First-principles data

Ca$_{6}$AuAg intermetallic (I4/mmm) by PET-OMAD-S (machine-learned potential) -> bulk modulus 26 GPa
Sr$_{2}$CaMgCu$_{4}$P$_{4}$ (C2/m) by PET-OMAD-S (machine-learned potential) -> bulk modulus 75 GPa
InBiO4 (Cmmm) by MACE-MPA-0 (machine-learned potential) -> bulk modulus 126 GPa
Cs$_{2}$AlH$_{4}$F (P4/mmm) by DFT (PBEsol) -> bulk modulus 22 GPa
barium tin bismuth oxide Ba$_{2}$SnBiO$_{6}$ (Fm$\bar{3}$m) by DFT (PBEsol) -> bulk modulus 133 GPa
iron palladium aluminum boride Fe$_{2}$PdAl$_{2}$B$_{2}$ (Cmmm) by PET-OMat-S (machine-learned potential) -> bulk modulus 184 GPa
Ti$_{4}$Ir$_{2}$Co intermetallic (R$\bar{3}$m) by MACE-MPA-0 (machine-learned potential) -> bulk modulus 163 GPa
Sn3Se4 (C2/m) by MACE-MPA-0 (machine-learned potential) -> bulk modulus 31 GPa
W$_{2}$Pt$_{4}$Ni$_{3}$ intermetallic (C2/m) by PET-OMat-S (machine-learned potential) -> bulk modulus 254 GPa
Fe6SiGe2 (P-62m) by DFT (r2SCAN) -> bulk modulus 175 GPa
Li2SrPH (Cmcm) by DFT (r2SCAN) -> bulk modulus 43 GPa
ordered Cs$_{0.5}$Rb$_{1.5}$Li$_{2}$SiO$_{4}$ (P1) by SevenNet-0+D3(BJ) (machine-learned potential) -> bulk modulus 49 GPa